Calculated properties

[vdW-DF-C09] monoclinic Zr4S5Se3 in Pm: CBM effective mass = 0.65 m0